DFT results

Formula; Symmetry; Method; Result
PdPt3Al8; Pm-3m; r2SCAN; "highest zone-centre vibration of the computed cell 323.2 cm⁻¹; energy of mixing from PdAl2 and PtAl2 in the Fm-3m structure 1.351 meV/atom"
Zn2STe; #156; PBEsol; "lattice constant a 4.038 Å; lattice constant c 6.646 Å; density 5.139 g/cm³; mean distance to the nearest neighbour 2.402 Å"
RuTiLiAs; #216; optPBE-vdW; computed smallest direct gap 1.147 eV
Sn2Pb2SeSTe2; #6; PBEsol; "shear modulus (Hill average) 27.35 GPa; Young's modulus (Hill average) 68.50 GPa; energy of mixing from PbSnSTe and PbSnSeTe in the P21/m structure 2.603 meV/atom; Poisson's ratio (Hill average) 0.253; longitudinal speed of sound in a polycrystal 3.366 km/s; transverse speed of sound in a polycrystal 1.937 km/s"